| Compound | Space group | Case | Method | Remark | Result |
|---|---|---|---|---|---|
| orthorhombic Al₃MoTi₂ | No. 65 | - | N12 | - | near-Fermi-level density of states (DOS, window half-width ≈ 0.2 eV) 0.688 states/eV per atom |
| MoRu2Si | P4/mmm | - | PBEsol | - | mean atomic volume 13.3 Å³ per atom |
| tetragonal LaSi₄Sr | No. 119 | - | HSE06 | - | near-Fermi-level density of states (DOS, window half-width ≈ 0.2 eV) 0.263 states/eV per atom |
| monoclinic Ba₃Ca₂S₆Sn | No. 5 | - | GAM | doubtful | me* 0.56 m₀ |
| CsRbMgSe2 | I-4m2 | - | vdW-DF3-opt2 | - | mean atomic volume 36.0 Å³ per atom |
| monoclinic CaN₄Sr | No. 5 | [010] axis strained uniaxially by +2% | HSE03 | - | theoretical band gap 0.00 eV |
| tetragonal ClF₅Pb₂ | No. 107 | - | PBEsol | without LO-TO splitting | highest Γ-point phonon frequency 457 cm^-1 |
| rhombohedral Al₃N₈Sc₄Y | No. 160 | - | r²SCAN+D3(BJ) | doubtful: it includes the strain energy of another functional's geometry | E_f -1.83 eV per atom |